B8PN7 (P3m1)
functional: PET-OMAD-S (machine-learned potential)
V/N: 6.6 Å^3/atom